DFT results

otherwise H-covered InN(000-1), reaction CH3* + H* → CH4(g) (recombinative desorption) at two neighbouring top atoms (N-CH3 and N-H), H on three top atoms in four, 1.30 nm² cell; r²SCAN+rVV10; ZPE(separated products) − ZPE(initial state) -0.16 eV
hexagonal SiC (space group P6_3mc), Ni_Si at the C core of the vacancy-type Frank partial, 4H polytype, b = 1/4[0001], ξ along ⟨11-20⟩, faulted (0001) plane, lowest-energy core among those searched, 12.3 Å line length per defect; dielectric-dependent r²SCAN hybrid on r²SCAN geometries (remark: the same calculation in r2SCAN missed its lab check in Si; the core shifts or is rebuilt, so it depends on the defects' spacing); dislocation binding energy with the Fermi level at the middle of the band gap, positive if attractive, defect charge -1 in the bulk and 0 at the dislocation core 1.79 eV
a-In-Ga-O (cation ratio In:Ga = 2:1), O atom (bonded to 3 In and 1 Ga; 3.35 Å from the defect) at interstitial H (charge -1; as a hydroxyl; nearest metals In at 2.1 Å, In at 2.4 Å, In at 2.4 Å, In at 2.7 Å and In at 2.8 Å); r²SCAN (remark: such values missed their lab check; a learned potential made the glass; the structure isn't a minimum in HSE06; it may ionize in a larger cell; metals trap two of the electrons, and in HSE06 such forms are almost never as stable as charge +1); oxygen-17 quadrupolar coupling C_Q -1.84 MHz; quadrupolar asymmetry 0.81
bixbyite Y2O3, oxygen interstitial (O_i), net magnetization 1 μB (q = -1), 0 μB (q = -2); HISS (remark: one charge is never the lowest (negative U)); mass-weighted displacement ΔQ between charge states -1 and -2 3.22 amu^½ Å; maximum ionic displacement between the -1 and -2 charge states 0.16 Å